RuCo₃Pt₂Ni₂ [P4̄m2], at 4 GPa by PBEsol -> density of states within about 0.2 eV of the Fermi energy 1.353 states/eV per atom, spin polarization ratio near the Fermi energy -28.68 %, maximum spin magnetic moment on a single atom 1.670 Bohr magnetons
LaMn₂GeSi [I4mm], +1% biaxial strain in the (001) plane by AM05 -> density of states within about 0.2 eV of the Fermi energy 0.636 states/eV per atom, spin polarization ratio near the Fermi energy -15.76 %, maximum spin magnetic moment on a single atom 1.837 Bohr magnetons
CoPdHf₃Si₄ [Cm] by optB86b-vdW -> density of states within about 0.2 eV of the Fermi energy 0.491 states/eV per atom
ZrTi₂NiSi₄ [Pm], -2.4% biaxial strain in the (001) plane by LDA -> density of states within about 0.2 eV of the Fermi energy 0.567 states/eV per atom, strain energy per atom 9.668 meV/atom, average in-plane stress (σxx + σyy)/2 (tensile > 0) -3.828 GPa
Ti₂CoNi₂Si₄ [P3̄m1] by PBEsol -> density of states within about 0.2 eV of the Fermi energy 0.625 states/eV per atom, VRH shear modulus G 51.28 GPa, Hill-averaged Young's modulus 139.6 GPa, elastic stiffness coefficient c11 261.8 GPa, elastic stiffness coefficient c12 128.4 GPa, elastic stiffness coefficient c13 127.7 GPa
Ti₂Sn [P6₃/mmc], +2.4% biaxial strain in the (10-10) plane by r2SCAN -> density of states within about 0.2 eV of the Fermi energy 0.554 states/eV per atom, strain energy per atom 14.70 meV/atom, average in-plane stress (σxx + σyy)/2 (tensile > 0) 5.085 GPa
Y₃Os₂Au [P4/mmm] by HSE06 -> density of states within about 0.2 eV of the Fermi energy 0.302 states/eV per atom
ZrIr₆Al [P4/mmm], +1% uniaxial strain along [001] by vdW-DF-cx -> density of states within about 0.2 eV of the Fermi energy 0.878 states/eV per atom
Ag₂NiCu₂Al₅ [Cm] by HSEsol -> density of states within about 0.2 eV of the Fermi energy 0.191 states/eV per atom
Ti₂Zr₂O [P4/mmm], -1.6% biaxial strain in the (110) plane by PBEsol -> density of states within about 0.2 eV of the Fermi energy 1.127 states/eV per atom, strain energy per atom 6.073 meV/atom, average in-plane stress (σxx + σyy)/2 (tensile > 0) -3.674 GPa
D1a WNi₄, +1.5% biaxial strain in the (110) plane by AM05 -> density of states within about 0.2 eV of the Fermi energy 0.965 states/eV per atom
CdHgSe2 [P4/mmm], on the lattice of CdHgS2 by r2SCAN -> density of states within about 0.2 eV of the Fermi energy 0.270 states/eV per atom, ⟨vF⟩ 6.407 10⁵ m/s, VRH shear modulus G 36.15 GPa, Hill-averaged Young's modulus 98.50 GPa, elastic stiffness coefficient c11 166.8 GPa, elastic stiffness coefficient c12 113.9 GPa
WP2 [Cmc21], +2.4% shear strain between [100] and [001] by r2SCAN -> density of states within about 0.2 eV of the Fermi energy 0.168 states/eV per atom, strain energy per atom 4.382 meV/atom, shearing stress 3.941 GPa
MnIrCoAl [P4/nmm], +2.4% uniaxial strain along [001] by r2SCAN -> density of states within about 0.2 eV of the Fermi energy 0.579 states/eV per atom, spin polarization ratio near the Fermi energy 20.48 %, maximum spin magnetic moment on a single atom 3.571 Bohr magnetons, orbital contribution to the magnetic moment of the most magnetic element 0.036 Bohr magnetons, strain energy per atom 3.509 meV/atom, axial stress under uniaxial loading (tensile positive) 3.625 GPa
IrCuZnGa [I4̄m2], +2.4% biaxial strain in the (001) plane by LDA -> density of states within about 0.2 eV of the Fermi energy 0.353 states/eV per atom, ⟨vF⟩ 7.016 10⁵ m/s
SrAuAs [P6̄m2], +2.4% biaxial strain in the (0001) plane by LDA -> density of states within about 0.2 eV of the Fermi energy 0.049 states/eV per atom, strain energy per atom 16.57 meV/atom, average in-plane stress (σxx + σyy)/2 (tensile > 0) 4.677 GPa